According to SCAN, B1 Cu2 Pd6 (space group Fm3̄m, cubic) (in the Pd₆Ag₂B lattice) has a theoretical band gap E_g of 0.0 eV.

According to HSE, Mo1 N4 Na2 Sn1 (space group I4̄, tetragonal) has a theoretical band gap E_g of 2.7 eV.

At the HSE level, Al1 C2 Hf7 N2 (space group Pmm2, orthorhombic) shows a theoretical band gap E_g of 0.0 eV.

According to HSE, La2W (space group I4/mmm) has a theoretical band gap E_g of 0.0 eV.

According to r²SCAN, Ag2 Al1 Mg1 Sc4 (space group R3̄m, rhombohedral) (+0.75% [112̄0] uniaxial strain) has a theoretical band gap E_g of 0.0 eV.

According to vdW-DF3-opt1, Ni2 S3 (space group R3̄, rhombohedral) has a theoretical band gap E_g of 0.0 eV.

According to HSE, Au2Pb (space group Fm-3m) has a theoretical band gap E_g of 0.0 eV. Experimentally, Au2Pb (Fd-3m) has a band gap of 0 eV (a metal, no gap).

At the r²SCAN level, C2 Cs1 Cu1 (space group P4/mmm, tetragonal) shows a theoretical band gap E_g of 1.8 eV.